Computed values

r2SCAN+rVV10 run on amorphous Si45C23N11H21 (at.%, 2.408 g/cc) (remark: a learned potential made the glass; this method failed its lab check; its conductivities tend to be low) finished: κAF(300 K) = 0.898 W/(m·K), thermal diffusivity α at 300 K = 0.468 mm²/s
r2SCAN+rVV10 run on amorphous Y18.18Si18.18O63.64 (at.%) (remark: a learned potential made the glass) finished: phonon heat capacity Cv(500 K) in the harmonic approximation = 0.668 J/g·K, phonon heat capacity Cv(600 K) in the harmonic approximation = 0.700 J/g·K